Simulation summary

Task: estimate the DFT-r2SCAN result for $\mathrm{Cd_{In}}$ (site 2 of 7) in In$_7$P$_6$As (R3m) (1 in 21).
Answer: ΔE$_{sub}$ 1.11 eV

Q: What does DFT-PBEsol give for Fe$_3$Co$_2$Ni(11$\bar{2}$0) surface (P3m1) (7.3 Å film) (remark: not the ground state)?
A: The density of states within about 0.2 eV of the Fermi energy is 1.161 states/eV per atom, the spin polarization around the Fermi energy is -55.37 % and the maximum spin magnetic moment on a single atom is 2.933 μ_B.

Q: What does DFT-PBEsol give for $\mathrm{Li_{Cu}}$ in Pt$_7$Cu$_2$ (P$\bar{3}$1m) (1 in 6)?
A: The ΔE$_{sub}$ is -1.09 eV.

Q: What does DFT-r2SCAN give for Ba substituting for La in La2Zn3GaGe4 (C222) (1 in 6)?
A: The ΔE$_{sub}$ is 0.16 eV.

Task: estimate the DFT-HSE06 result for InAlBSb$_3$(010) surface (Imm2) (8.3 Å film) (remark: doubtful).
Answer: CBM depth below vacuum 4.14 eV

Q: What does SevenNet-l3i5 (machine-learned potential) give for VCr$_2$Pd (Ama2)?
A: The formation enthalpy is -0.03 eV atom⁻¹.

Task: estimate the DFT-HSE06 result for the (11-20) surface of ZrTa3Al2C2 (P3m1) (7.8 Å film).
Answer: theoretical bandgap energy 0.00 eV

Q: What does PET-OMat-S (machine-learned potential) give for a neutral S vacancy (next to 2 Ag, 1 Cr and 2 Ti) in AgCrTiS4 (P2) (28-atom cell, from the pure elements)?
A: The E$_f$ is 1.69 eV.

Q: What does r2SCAN+SOC give for Zn substituting for Pt in Pt2Al3 (P-3m1) (1 in 18)?
A: The density of states within about 0.4 eV of the Fermi energy is 0.160 states/eV per atom.

Task: estimate the PBEsol+SOC result for ZrTa$_2$C(100) surface (Cmmm) (9.6 Å film).
Answer: WF 4.42 eV

Task: estimate the DFT-HSE06 result for the (100) surface of La2Sc2Ge2N (I4/mmm) (10.9 Å film).
Answer: WF 3.10 eV

Q: What does TM give for neutral $\mathrm{In_{La}}$ in CaLa$_2$InO (P4/mmm) (30-atom cell)?
A: The density of states within about 0.4 eV of the Fermi energy is 0.598 states/eV per atom.

Task: estimate the DFT-HSE06 result for Pt$_2$Sn$_3$(10$\bar{1}$1) surface (R$\bar{3}$c) (8.3 Å film).
Answer: WF 4.39 eV

Task: estimate the DFT-HSE06 result for the (100) surface of Ni2Ge3O8 (C2/m) (4.7 Å film).
Answer: CBM depth below vacuum 2.58 eV

Task: estimate the DFT-r2SCAN result for neutral $\mathrm{V_{Rb}}$ in Rb$_2$KPdF$_6$ (I4/m) (30-atom cell).
Answer: density of states within about 0.4 eV of the Fermi energy 0.345 states/eV per atom

Task: estimate the MACE-MPA-0+D3(BJ) (machine-learned potential) result for neutral $\mathrm{V_{Se}}$ (site 7 of 9) in Sn$_2$Pt$_3$SSe$_9$ (P3m1) (45-atom cell, from the pure elements).
Answer: E$_f$ 1.44 eV

Task: estimate the r2SCAN+rVV10 result for neutral $\mathrm{V_{In}}$ (site 3 of 3) in ordered In$_{0.5}$Ga$_{0.125}$Al$_{0.375}$P (Cm) (32-atom cell, from the pure elements).
Answer: E$_f$ 3.71 eV

Q: What does DFT-r2SCAN give for Pb substituting for Al in Zr3CuAl3Si2 (P31m) (1 in 9)?
A: The length of lattice vector a is 6.822 Å, the cell length c is 3.795 Å, the average distance from the impurity site to the 12 nearest atoms is 2.936 Å and the relative change in mean atomic volume is 2.195 %.

Q: What does DFT-r2SCAN give for ScZrIn(10$\bar{1}$0) surface (P6$_3$/mmc) (4.3 Å film) (remark: doubtful: the cells may differ in a second way, such as a distortion that only some of them made, so their differences needn't come from the stated change)?
A: The density of states within about 0.2 eV of the Fermi energy is 1.507 states/eV per atom.

Task: estimate the HSE06+D3 result for a nanosheet of TeAsI (P2$_1$/m) (2 layers).
Answer: CBM depth below vacuum 4.30 eV

Task: estimate the DFT-PBEsol result for Fe$_4$CoPt$_2$Ni (P4mm).
Answer: volume per atom 12.2 A^3/atom

Q: What does DFT-r2SCAN give for SrPd$_2$As$_2$P$_2$ (Immm)?
A: The formation enthalpy is -0.58 eV atom⁻¹.

Task: estimate the DFT-HSE06 result for ordered BaAs$_{1.5}$P$_{1.5}$ (Cm).
Answer: P–neighbour distance averaged over the 2 closest atoms 2.308 Å and As–neighbour distance averaged over the 2 closest atoms 2.308 Å

Task: estimate the HISS result for Ni$_4$ZnAl(100) surface (C2/m) (15.3 Å film).
Answer: theoretical bandgap energy 0.00 eV

Task: estimate the DFT-HSE06 result for neutral $\mathrm{C_{i}}$ in PtAgCuAl$_9$ (P4mm) (48-atom cell, from the pure elements) (remark: doubtful: it includes the strain energy of another functional's geometry).
Answer: E$_f$ 1.41 eV

Task: estimate the DFT-HSE06 result for $\mathrm{Na_{Ta}}$ in B-tantalum(V) oxide (1 in 8).
Answer: ΔE$_{sub}$ 13.63 eV

Task: estimate the rev-vdW-DF2 result for Ni$_3$Cu$_3$S$_8$ (R$\bar{3}$m).
Answer: density of states within about 0.4 eV of the Fermi energy 0.667 states/eV per atom

Q: What does M06 give for $\mathrm{As_{N}}$ in Ag$_3$NO$_3$Se (R3c) (1 in 4)?
A: The theoretical largest eigenvalue gap in the neighborhood of the Fermi level is 2.364 eV and the theoretical gap between the highest occupied and lowest unoccupied levels is 2.364 eV.

Task: estimate the DFT-HSE06 result for Ta$_4$Nb$_3$ (R$\bar{3}$m) (remark: doubtful: it includes the strain energy of another functional's geometry).
Answer: formation enthalpy 0.00 eV atom⁻¹

Task: estimate the DFT-r2SCAN result for Sr$_4$CrMoO$_8$ (Cmmm).
Answer: total magnetic moment per atom 0.26 Bohr magnetons per atom

Q: What does r2SCAN+SOC give for LaYBiTe(11$\bar{2}$0) surface (R3m) (9.0 Å film)?
A: The density of states within about 0.2 eV of the Fermi energy is 0.584 states/eV per atom.

Q: What does TASK give for the (010) surface of In2AlAs2Sb (Cm) (8.6 Å film)?
A: The CBM depth below vacuum is 3.23 eV.